Compound	Functional	Sheet resistance (R_sh) [Ω/sq]	Electrically active impurity concentration at the surface [10¹⁹ cm⁻³]
silicon with an initial P concentration of 4×10²⁰ cm⁻³ in the top 34 nm and 5×10¹⁸ cm⁻³ background B, after 0.001 s of diffusion at 1150 °C and 2.3 times the interstitial level	PBEsol	156	29.7